First-principles data

* hexagonal Ti₂AlC [P6₃/mmc, no. 194], ruthenium diffusing by the vacancy mechanism, on Al's site, paired with a vacancy of Al: r2SCAN meta-GGA (remark: this method missed its lab check; a lower path may be missing) activation energy for diffusion with a frozen-in vacancy concentration 0.60 eV
* TiAlN2 [I41/amd], Pt migration by the vacancy mechanism, an ordered alloy, on N's site, paired with a vacancy of N: RPBE on r2SCAN geometries (remark: the same calculation in r2SCAN missed its lab check) activation energy for diffusion with a frozen-in vacancy concentration 2.35 eV
* cubic Al₃Sc [Pm3̄m, no. 221], zinc diffusing by the vacancy mechanism, on Al's site, paired with a vacancy of Al: r2SCAN meta-GGA (remark: this method missed its lab check) activation energy for diffusion with a frozen-in vacancy concentration 1.11 eV
* tetragonal Ta₄N₃ [I4/mmm, no. 139], migration of the Ru_Ta–V_Ta pair, an ordered alloy: PBEsol on r2SCAN geometries (remark: the same calculation in r2SCAN missed its lab check) activation energy for diffusion with a frozen-in vacancy concentration 3.70 eV
* orthorhombic Mo₂C [Pbcn, no. 60], ruthenium diffusing by the vacancy mechanism, on Mo's site, paired with a vacancy of Mo, axes a < c < b: PBEsol on r2SCAN geometries (remark: the same calculation in r2SCAN missed its lab check; a lower path may be missing) activation energy for diffusion with a frozen-in vacancy concentration 2.48 eV
* tetragonal Ti₂CN [I4₁/amd, no. 141], migration of the W_Ti–V_Ti pair, an ordered alloy: r2SCAN meta-GGA (remark: this method missed its lab check) activation energy for diffusion with a frozen-in vacancy concentration 4.40 eV
* tetragonal Ti₂N [P4₂/mnm, no. 136], germanium diffusing by the vacancy mechanism, on Ti's site, paired with a vacancy of Ti: optB86b-vdW on r2SCAN geometries (remark: the same calculation in r2SCAN missed its lab check) activation energy for diffusion with a frozen-in vacancy concentration 1.41 eV
* MoSi2 [I4/mmm], Pt migration by the vacancy mechanism, on Si's site, paired with a vacancy of Si: optB86b-vdW on r2SCAN geometries (remark: the same calculation in r2SCAN missed its lab check; may not be converged with the cell's size; an upper bound) activation energy for diffusion with a frozen-in vacancy concentration 0.56 eV
* cubic NiAl [Pm3̄m, no. 221], iron diffusing by the vacancy mechanism, on Ni's site, paired with a vacancy of Ni: RPBE on r2SCAN geometries (remark: the same calculation in r2SCAN missed its lab check; an upper bound) activation energy for diffusion with a frozen-in vacancy concentration 2.52 eV
* cubic TiN [Fm3̄m, no. 225], palladium diffusing by the vacancy mechanism, on N's site, paired with a vacancy of N: PBEsol on r2SCAN geometries (remark: the same calculation in r2SCAN missed its lab check) activation energy for diffusion with a frozen-in vacancy concentration 3.52 eV
* tetragonal TiAl₃ [I4/mmm, no. 139], palladium diffusing by the vacancy mechanism, on Al's site, paired with a vacancy of Al: PBEsol on r2SCAN geometries (remark: the same calculation in r2SCAN missed its lab check) activation energy for diffusion with a frozen-in vacancy concentration 0.99 eV
* cubic RuAl [Pm3̄m, no. 221], palladium diffusing by the vacancy mechanism, on Ru's site, paired with a vacancy of Ru: r2SCAN meta-GGA (remark: this method missed its lab check) activation energy for diffusion with a frozen-in vacancy concentration 2.14 eV
* hexagonal TaSi₂ [P6₂22, no. 180], gold diffusing by the vacancy mechanism, on Ta's site, paired with a vacancy of Ta: r2SCAN meta-GGA (remark: this method missed its lab check; an upper bound) activation energy for diffusion with a frozen-in vacancy concentration 5.19 eV
* cubic TaC [Fm3̄m, no. 225], titanium diffusing by the vacancy mechanism, on Ta's site, paired with a vacancy of Ta: r2SCAN meta-GGA (remark: this method missed its lab check) activation energy for diffusion with a frozen-in vacancy concentration 5.45 eV
* CuAl2 [I4/mcm], Si migration by the vacancy mechanism, on Al's site, paired with a vacancy of Al: r2SCAN meta-GGA (remark: this method missed its lab check; an upper bound) activation energy for diffusion with a frozen-in vacancy concentration 0.77 eV
* HfN [Fm-3m], Si migration by the vacancy mechanism, on Hf's site, paired with a vacancy of Hf: optB86b-vdW on r2SCAN geometries (remark: the same calculation in r2SCAN missed its lab check) activation energy for diffusion with a frozen-in vacancy concentration 3.92 eV